DFT results

Compound & Symmetry & Functional & Result & lab value \\
\hline
Nb3Te2 & I4/mmm & r2SCAN+rVV10, quasi-harmonic to first order & r2SCAN-calculated average linear thermal expansivity at T = 300 K 9.59 10⁻⁶/K; mean linear CTE (300–1000 K, r2SCAN) 9.9 10⁻⁶/K; r2SCAN Grüneisen parameter γ at 300 K 0.80; constant-volume thermal pressure coefficient at 300 K from the r2SCAN functional 1.42 MPa/K; linear thermal expansion coefficient along the a axis at 300 K (r2SCAN) 10.4 10⁻⁶/K; α$_{b}$ (300 K, r2SCAN) 10.4 10⁻⁶/K & - \\
beta-strontium disilicide & - & r2SCAN, quasi-harmonic to first order & r2SCAN-calculated average linear thermal expansivity at T = 300 K 16.2 10⁻⁶/K; mean linear CTE (300–1000 K, r2SCAN) 17.4 10⁻⁶/K; r2SCAN Grüneisen parameter γ at 300 K 1.57; constant-volume thermal pressure coefficient at 300 K from the r2SCAN functional 2.61 MPa/K & - \\
ZnCr2O4 & Fd-3m & r2SCAN, quasi-harmonic to first order & r2SCAN-calculated average linear thermal expansivity at T = 300 K 4.8 10⁻⁶/K; mean linear CTE (300–1000 K, r2SCAN) 6.4 10⁻⁶/K; r2SCAN Grüneisen parameter γ at 300 K 0.97; constant-volume thermal pressure coefficient at 300 K from the r2SCAN functional 2.83 MPa/K & linear thermal expansion coefficient 8.72 10⁻⁶/K (spinel) \\
orthorhombic NaO$_{4}$V$_{2}$ & Pmmn & r2SCAN, quasi-harmonic to first order & r2SCAN-calculated average linear thermal expansivity at T = 300 K 13.3 10⁻⁶/K; mean linear CTE (300–1000 K, r2SCAN) 14.3 10⁻⁶/K; r2SCAN Grüneisen parameter γ at 300 K 1.05; constant-volume thermal pressure coefficient at 300 K from the r2SCAN functional 2.92 MPa/K & - \\
trigonal CoGaMn & P3m1 & r2SCAN, quasi-harmonic to first order & r2SCAN-calculated average linear thermal expansivity at T = 300 K 14.62 10⁻⁶/K; mean linear CTE (300–1000 K, r2SCAN) 15.6 10⁻⁶/K; r2SCAN Grüneisen parameter γ at 300 K 1.77; constant-volume thermal pressure coefficient at 300 K from the r2SCAN functional 5.54 MPa/K & - \\
orthorhombic GeIr$_{3}$Y$_{4}$ & Pmm2 & r2SCAN, quasi-harmonic to first order & r2SCAN-calculated average linear thermal expansivity at T = 300 K 10.7 10⁻⁶/K; mean linear CTE (300–1000 K, r2SCAN) 11.2 10⁻⁶/K; r2SCAN Grüneisen parameter γ at 300 K 1.75; constant-volume thermal pressure coefficient at 300 K from the r2SCAN functional 3.25 MPa/K & - \\
orthorhombic antiperovskite Ba$_{3}$OSi & - & r2SCAN, quasi-harmonic to first order & r2SCAN-calculated average linear thermal expansivity at T = 300 K 14.0 10⁻⁶/K; mean linear CTE (300–1000 K, r2SCAN) 14.5 10⁻⁶/K; r2SCAN Grüneisen parameter γ at 300 K 1.31; constant-volume thermal pressure coefficient at 300 K from the r2SCAN functional 1.68 MPa/K & - \\
monoclinic Al$_{2}$Ge$_{3}$La$_{2}$ & C2/m & r2SCAN, quasi-harmonic to first order & r2SCAN-calculated average linear thermal expansivity at T = 300 K 11.66 10⁻⁶/K; mean linear CTE (300–1000 K, r2SCAN) 12.2 10⁻⁶/K; r2SCAN Grüneisen parameter γ at 300 K 1.47; constant-volume thermal pressure coefficient at 300 K from the r2SCAN functional 2.43 MPa/K & - \\
orthorhombic Co$_{2}$MgNi$_{2}$Y & Imm2 & r2SCAN, quasi-harmonic to first order & r2SCAN-calculated average linear thermal expansivity at T = 300 K 11.7 10⁻⁶/K; mean linear CTE (300–1000 K, r2SCAN) 12.2 10⁻⁶/K; r2SCAN Grüneisen parameter γ at 300 K 1.49; constant-volume thermal pressure coefficient at 300 K from the r2SCAN functional 4.08 MPa/K & - \\